[r2SCAN meta-GGA] Nb2Ga5Pd [C222]: Ga–neighbour distance averaged over the 12 closest atoms = 2.831 Å
[r2SCAN meta-GGA] Ga2InMg2Ru [C2/m]: Ga–neighbour distance averaged over the 12 closest atoms = 2.903 Å, In–neighbour distance averaged over the 12 closest atoms = 2.920 Å